Computed values

## VIr4Co3 (I4/mmm, No. 139)
LDA results
magnetic moment per atom: 0.30 μB/atom